The (100) surface of Rh3Ni in I4/mmm (3.7 Å film) was studied in DFT-HSE06, where its calculated bandgap equals 0.00 eV. V(Ca)^0 (site 2 of 2) in Ca3As2P in P-62m (36-atom cell, chemical potentials of the pure elements) was studied in SCAN+rVV10 (remark: doubtful: it includes the strain energy of another functional's geometry), where its formation enthalpy equals 4.45 eV. Within r2SCAN+SOC, V(Ba)^0 in Ba2SnBi2 in P4/mbm (supercell size: 30 atoms) is found to have a density of states N(E) averaged over approximately E_F ± 0.4 eV of 0.432 states/eV per atom. Within SCAN+rVV10, Li(Mg) in MgYAu2 in P6_3/mmc (1 in every 8 substituted) (remark: doubtful: it includes the strain energy of another functional's geometry) is found to have a substitution energy of 0.38 eV. Within DFT-r2SCAN, C(O) (3-fold site) in M-YTaO4 in C2/c (with 12.5% carbon) (remark: doubtful: two programs disagree under PBEsol) is found to have a largest local spin magnetic moment μ_spin of 1.060 Bohr magnetons. Within DFT-PBEsol, the (100) surface of V5Mo in Cmmm (4.2 Å film) is found to have a density of states N(E) averaged over approximately E_F ± 0.2 eV of 1.567 states/eV per atom. Bi substituting for Si (next to 7 Co and 1 Pt) in Co3Pt2NiSi3 in P3m1 (1 in 12) was studied in r2SCAN+rVV10+SOC, where its density of states N(E) averaged over approximately E_F ± 0.4 eV equals 0.571 states/eV per atom. Ta(Mo) in ordered Rb1.5Na0.5MoO4 in P-3m1 (1 in every 6 substituted) was studied in WC, where its net spin magnetisation per cell equals 1 Bohr magnetons and its largest local spin magnetic moment μ_spin equals 0.385 Bohr magnetons. Within PET-OMat-S (machine-learned potential), B(Si) (next to 4 Si) in GeSi2 in Pmna (1 in every 16 substituted) is found to have a substitution energy of 0.62 eV. 4H-ZnS was studied in DFT-r2SCAN, where its lattice parameter a equals 3.809 Å and its lattice constant c equals 12.47 Å. Experimentally, it has a = 3.82, c = 12.48 Å (4H). The (010) surface plane of HfNbTi2C4 in Cm (4.7 Å slab) was studied in DFT-PBEsol, where its surface energy γ equals 3.86 J/m2. MoFe3Co in P1 was studied in DFT-r2SCAN (remark: doubtful), where its density equals 8.677 g cm⁻³, its average distance from each atom to its closest neighbor equals 2.494 Å, its average distance from Fe to its 14 nearest neighbors equals 2.687 Å and its average distance from Co to its 14 nearest neighbors equals 2.684 Å. La2Rh2Au in P4/mbm was studied in DFT-HSE06 (remark: doubtful: it includes the strain energy of another functional's geometry), where its formation energy per atom equals -0.85 eV/atom. Within HSE12, the (100) surface plane of MnCo4Ni4 in I4/mmm (3.7 Å slab) is found to have a WF of 3.99 eV. Within DFT-r2SCAN, Sn(Pb) (next to 2 S and 4 Se) in Pb7S2Se2Te3 in P-1 (1 in every 14 substituted) is found to have a lattice parameter a of 4.418 Å, a unit-cell parameter b of 10.08 Å, a lattice constant c of 10.80 Å, an average of the 6 shortest interatomic distances from the doping site of 3.094 Å and a per-atom volume change ΔV/V_0 of 0.842 %. Within DFT-PBEsol, the (001) surface plane of YTaN2O in Pnma (11.0 Å slab) is found to have an ionization energy of 5.06 eV.